[HSE06 hybrid DFT] CuK2As (Cmcm): net spin moment = 0.00 μ_B/atom
[r2SCAN meta-GGA] YGe (Cmcm): net spin moment = 0.04 μ_B/atom
[HSE06 hybrid DFT] Hg35CdO38 (P1): net spin moment = 0.00 μ_B/atom
[r2SCAN meta-GGA] MgCa2 (Fddd): net spin moment = 0.00 μ_B/atom
[r2SCAN meta-GGA] Zr5Hf2B4N4 (R3m): net spin moment = 0.00 μ_B/atom
[DFT (PBEsol)] W6Ta8InSi14N35 (P-6): net spin moment = 0.00 μ_B/atom
[r2SCAN+rVV10] PdSr3 (Pnma): net spin moment = 0.00 μ_B/atom
[r2SCAN meta-GGA] ReCs3O5 (Cmcm): net spin moment = 0.00 μ_B/atom